Compound	Space group	Case	Functional	Theoretical energy gap between occupied and unoccupied states [eV]
CuAu-I ordered In$_{0.5}$Ga$_{0.5}$As	-	-	PBE	0.061
dicopper tin trisulfide	#9	$\mathrm{Zn_{Cu}}$ defect (site 1 of 2), 8.33% Zn doping	PBE	0.000